DFT results

AuCe₂OP₂ in P-1, #2 by HSE06 -> calculated Eg 0.37 eV
GeIn₂PdS₄ in P1, #1 by HSE06 -> calculated Eg 1.60 eV
Ba₆FH₁₂NRu₂ in P4/mnc, #128 by r2SCAN -> calculated Eg 2.43 eV
CaO₂ (calcium peroxide) in C2/c, #15 by HSE06 -> calculated Eg 5.14 eV